First-principles data

According to RPBE//r²SCAN+rVV10, the reaction Al* + 3 F* + 2 SiI4(g) → Al vacancy + AlFI2(g) + 2 SiFI3(g) at a top Al atom (originally bonded to 5 F) on fivefold-coordinated site on the α-AlF3 (01-12) surface (1.92 nm² supercell) (remark: r2SCAN+rVV10 missed its lab check on which materials etch) has an overall reaction energy per atom removed of 2.82 eV.

According to LAK on r²SCAN geometries, an H atom (neighbours In at 1.72 Å (which has 4 O); nearest O at 2.66 and 2.71 Å) at interstitial H (charge -1; as H on metal; nearest metals In at 1.7 Å, Ga at 2.9 Å, In at 2.9 Å, Ga at 3.4 Å and Ga at 3.5 Å) in low-density amorphous InGaZnO4 (5.53 g/cm³) (remark: such values missed their lab check, which had only other elements; a learned potential made the glass; usually not the lowest form at this charge; includes a lasting rearrangement of the glass) has a quadrupole coupling C_Q of ²H of 0.065 MHz and a field-gradient asymmetry η of 0.02.